| Formula | Symmetry | System | Method | Remark | Result |
|---|---|---|---|---|---|
| Ruddlesden-Popper Ba<sub>2</sub>ZrO<sub>4</sub> | I4/mmm | - | DFT (r2SCAN) | - | lattice dilation term of the bandgap temperature coefficient at 300 K 0.02 meV/K; band gap shift due to zero-point lattice expansion 1 meV; implicit (lattice dilation) shift of E<sub>g</sub> at 300 K from its static-lattice value 4 meV |
| Pb6Se5 | C2/m | holes | r²SCAN + SOC | The undoped crystal's own electrons and holes change the coefficient by 10 μV/K or more up to 10²⁰ per cm³ at 300 K, up to 10²¹ at 600 K and up to 10²¹ at 900 K, and the second set's often at heavier doping and lower temperature too. Those values, of which some even have their sign reversed, hang on the overlap, and on giving electrons and holes the same relaxation time. r2SCAN can close a real gap. HSE06 gives these bands no gap | absolute Seebeck coefficient S(T = 300 K) at doping level N = 1e+18 cm⁻³ -15 μV K⁻¹; absolute Seebeck coefficient S(T = 300 K) at doping level N = 1e+19 cm⁻³ -14 μV K⁻¹; absolute Seebeck coefficient S(T = 300 K) at doping level N = 1e+20 cm⁻³ -5 μV K⁻¹; absolute Seebeck coefficient S(T = 300 K) at doping level N = 1e+21 cm⁻³ 26 μV K⁻¹ |